Calculated properties

At the r2SCAN with HSE06 band edges level, an O substitutional on As in tetragonal ordered Mg$_{0.5}$Cd$_{0.5}$SiAs$_{2}$ (space group I-4) (in the growth that favours it most) shows a formation energy E$_{f}$ of the defect with charge +1 for a Fermi level at the top of the valence band of 2.04 eV, a formation energy E$_{f}$ of the defect with charge 0 for a Fermi level at the top of the valence band of 2.64 eV, a formation energy E$_{f}$ of the defect with charge -1 for a Fermi level at the top of the valence band of 3.58 eV, a formation energy E$_{f}$ of the defect with charge -2 for a Fermi level at the top of the valence band of 5.72 eV and a formation energy E$_{f}$ of the defect with charge -3 for a Fermi level at the top of the valence band of 7.98 eV.

According to r2SCAN with HSE06 band edges, H in an interstitial position in triclinic SrZr(PO$_{4}$)$_{2}$ (space group P-1) (in the growth that favours it most) has a formation energy E$_{f}$ of the defect with charge +1 for a Fermi level at the top of the valence band of -2.05 eV and a formation energy E$_{f}$ of the defect with charge -1 for a Fermi level at the top of the valence band of 6.64 eV.

According to DFT-r2SCAN, the (2 0 -1) face of monoclinic Ca$_{2}$Fe$_{2}$Ge$_{2}$C (space group C2/m) (outermost layer Ge, subsurface Fe) has a surface energy per unit area of 1.38 J/m^2.

According to r2SCAN+rVV10 with HSE06 band edges, O at the N position in C9H7AgN2 (space group P21, monoclinic) (2a (0.02, 0.51, 0.29)) has a zero-phonon line for hole capture in charge state 0 of 1.99 eV, a d$_{FC}$ (hole capture, initial charge state 0) of 0.34 eV, a mean phonon energy ħω for hole capture at q = 0 of 120 meV, a classical activation energy for non-radiative capture of a hole by the defect with charge 0 of 1.99 eV, a peak emission energy E$_{em}$ for hole capture at charge 0 (if radiative) of 1.65 eV and an emission FWHM at 300 K for hole capture in charge state 0 of 0.48 eV.

At the DFT-r2SCAN level, a small electron polaron in tetragonal AgBiCr$_{2}$O$_{8}$ (space group I-4) (remark: By its imaginary polar vibration the perfect crystal would distort at 0 K, and these numbers are for the undistorted form) shows an E$_{ST}$ of 0.32 eV, a depth of the level below the bottom of the conduction band of 0.88 eV, a structural distortion energy ΔE$_{dist}$ of 0.56 eV and a hopping energy barrier E$_{hop}$ of 0.12 eV.

At the DFT-r2SCAN level, monoclinic ordered BeSiAs$_{0.5}$P$_{1.5}$ (space group C2) shows a NN Be–P separation of 2.17 Å, a NN Be–As separation of 2.24 Å and a NN Si–P separation of 2.25 Å.

According to r2SCAN with HSE06 band edges, a native Tl interstitial in monoclinic Tl$_{3}$BS$_{3}$ (space group P2$_{1}$/m) (in the growth that favours it most) (remark: From another starting structure this defect rearranged the whole cell, so a lower form exists, its energies are upper limits, and its levels may be wrong) has a defect formation energy E^f for a mid-gap Fermi level of 1.02 eV.

At the DFT-r2SCAN level, a neutral Hf vacancy defect in monoclinic HfZr$_{4}$N (space group C2/c) (Hf-rich) shows a formation enthalpy of 2.79 eV.